First-principles data

HgSnF6 in R-3, (2-1-16) surface; rev-vdW-DF2; surface energy: 0.5 J/m²
(001) YRu$_2$Si$_2$ surface in I4/mmm, no. 139; DFT (PBE); surface energy: 1.5 J/m²
(100) LiLa$_2$Os surface in Fm$\bar{3}$m, no. 225, different surface termination; r2SCAN+rVV10; surface energy: 1.1 J/m²
Ba2Pt in Fm-3m, (111) surface; r2SCAN+rVV10; surface energy: 0.5 J/m²
(10$\bar{1}$1) MAX-phase Zr$_2$GaC surface; r2SCAN+rVV10; surface energy: 2.1 J/m²
Mg3Ni7B2 in R-3m, (10-11) surface, no spin; DFT (r2SCAN); surface energy: 2.0 J/m²
TlHg2TaO6 in R-3, (0001) surface, another cut; r2SCAN+rVV10 (remark: may be polar); surface energy: 1.3 J/m²
(211) ThPt surface in Pm$\bar{3}$m, no. 221; DFT (PBE); surface energy: 0.8 J/m²